First-principles data

MgO (space group Fm-3m), Li on Mg's site next to N on O's site, charge 0, spin 1, about C2v symmetry, nucleus: Mg with 5 O at 2.00 to 2.09 Å and 1 N at 2.25 Å, 2.25 Å from the atom with the most spin / r2SCAN on HSE06 geometries / ²⁵Mg nuclear quadrupole coupling constant 3.47 MHz / atomic spin population (Voronoi partitioning) 0.023 electrons